Simulation summary

1. VTaC2 (P4/mmm): SevenNet-l3i5 (machine-learned potential) E_f -0.49 eV atom⁻¹
2. C1 Ga2 S1 (R3m, No. 160), uniaxially strained by +2% along [0001]: HSE06@PBE computed minimum direct energy gap 1.977 eV